Calculated properties

Rb₂PuCl₆ (No. 164), (101̄0)-oriented surface, film thickness 6.3 Å by PBEsol+U (remark: doubtful: it includes the strain energy of another functional's geometry) => surface energy 0.1 J/m²
Co₃Cu (No. 166), (112̄0)-oriented surface, film thickness 3.7 Å by r2SCAN+rVV10 (remark: doubtful: it includes the strain energy of another functional's geometry) => surface energy 2.7 J/m²
MoCoGe (Pnma), (001) surface, 13.9 Å film by PBEsol => surface energy 2.6 J/m²
Ti₈AlSb₂ (No. 12), (100)-oriented surface, film thickness 13.3 Å by HSE06 (remark: doubtful: it includes the strain energy of another functional's geometry) => surface energy 1.4 J/m²
CdZnSSe (Pmn21), (100) surface, 14.2 Å film by PET-OMAD-S (machine-learned potential) => surface energy 0.4 J/m²
PdNiAu2Sn6 (P21/c), (010) surface, 9.6 Å film by PBEsol => surface energy 0.7 J/m²
AgNO₃ (No. 18), (001)-oriented surface, film thickness 5.1 Å by PBEsol => surface energy 0.2 J/m²
Mg₃IrCu₂ (No. 164), (101̄0)-oriented surface, film thickness 7.6 Å by SevenNet-l3i5 (machine-learned potential) => surface energy 1.2 J/m²